DFT results

[r2SCAN] amorphous InGaZnO4 of low density (5.53 g/cm³), Ga atom (bonded to 4 O; 2.87 Å from the defect) at interstitial H (charge +1; as a hydroxyl; nearest metals Zn at 2.5 Å, In at 2.6 Å, In at 2.6 Å, In at 2.7 Å and Ga at 2.9 Å) (remark: not checked against measurements; a learned potential made the glass; without the cell's charged background, about 0.2 eV higher per unit of positive charge; with the core hole its sign may differ): Ga 1s binding energy shift in the initial-state approximation, relative to the Ga mean in the pristine film = -0.19 eV, Ga 1s binding energy shift without final-state effects, relative to the same atom in the absence of the defect = 0.27 eV